According to r2SCAN, V5Pt [Cmmm] (on the lattice of V5Ni) has a ⟨dNN⟩ of 2.475 angstrom and an average Pt-site bond length (14 nearest neighbors) of 2.733 angstrom. At the r2SCAN level, tetragonal TiPd₂Cd [P4/mmm] (fixed TiPd₂In cell) shows a ⟨dNN⟩ of 2.748 angstrom and an average Cd-site bond length (14 nearest neighbors) of 3.027 angstrom.